We ran DFT-r2SCAN on Y₂Ni₂Au in P4/mbm and found that its unscreened plasma energy of free electrons is 4.19 eV, its least unscreened plasma energy over polarisations is 4.02 eV, its lowest plasmon is 11.17 eV, its plasmonic quality −ε1/ε2 at 633 nm is 0.27, its sunlight absorbed by an opaque piece is 38 % and its daylight through a 10 nm film is 25 %. We ran DFT-r2SCAN on Ba2OsO6 in Fm-3m and found that its electron effective mass is 1.10 m_e. We ran r²SCAN shifted to the HSE06 gap on NaF2 in Immm and found that its calculated onset above band gap is 0.04 eV, its onset of direct absorption at 10 per μm is 4.01 eV, its direct absorption at 589 nm is 0.00 per μm and its efficiency of an ideal solar cell 0.5 μm thick by direct absorption is 0.0 %. When Ta₃Nb₂V in C2/m is calculated with DFT-r2SCAN, the mean Bader basin volume (Ta) is 18.5 Å³, the mean Bader basin volume (Nb) is 17.8 Å³ and the mean Bader basin volume (V) is 13.7 Å³. We ran DFT-r2SCAN on Ir₅Zn in P4/mmm and found that its resistivity times mean free path along worst axis is 9.72 ×10⁻¹⁶ Ω m². When CaAg₂In₃ in Immm is calculated with DFT-r2SCAN, the formation energy is -0.3 eV/atom. When Al2Np2O5 in P4/mmm is calculated with DFT-r2SCAN, the volume is 11 Å³/atom. When AgNb₂Te₄ in Pm is calculated with r²SCAN+rVV10, the interband ε2 (0.5 eV) is 17, the interband ε2 (0.75 eV) is 15, the interband ε2 (1 eV) is 13, the interband ε2 (1.25 eV) is 11, the interband ε2 (1.5 eV) is 10 and the interband ε2 (2 eV) is 7.7.